Simulation summary

* kyawthuite (BiSbO4) [C2/c]: HSE06 calculated band gap 3.69 eV
* triclinic HfZrO₄ [P1̄]: GW (G₀W₀@r2SCAN) calculated band gap 5.81 eV
* tetragonal YSc₁₂Al₃ [P4/mmm]: r2SCAN calculated band gap 0.00 eV
* orthorhombic Ac₂BrF₅ [Immm]: HSE06 calculated band gap 6.68 eV
* LuBiO2 [R-3m]: HSE06 calculated band gap 0.00 eV
* half-Heusler YPtBi: HSE06 calculated band gap 0.00 eV
* triclinic CoMn₂(PO₄)₃ [P1̄]: HSE06 calculated band gap 2.11 eV
* Na3CuBr4 [I-42m]: HSE06 calculated band gap 3.57 eV
* C6H16Br6N4O4Re [P-1]: HSE06 calculated band gap 2.89 eV
* BaIr12B6 [R-3m]: r2SCAN calculated band gap 0.00 eV
* monoclinic Cs₂Cu₃F₈ [C2/m]: HSE06 calculated band gap 4.49 eV
* monoclinic C₄H₆N₁₁NaO₂ [C2/c]: HSE06 calculated band gap 4.15 eV
* K2CoBr6 [R-3m]: HSE06 calculated band gap 0.00 eV
* monoclinic C₁₁H₁₆Cl₄ [P2₁]: HSE06 calculated band gap 4.78 eV
* CdPuF5 [C2/c]: HSE06 calculated band gap 3.12 eV
* monoclinic C₁₅H₁₈BrNO₄S [P2₁]: HSE06 calculated band gap 4.77 eV